1. A15 Mo$_3$Al: r2SCAN, from the Fermi surface ⟨ħω_p⟩ 4.20 eV
2. HfZr3C4 (Pm-3m): r2SCAN, from the Fermi surface ⟨ħω_p⟩ 2.91 eV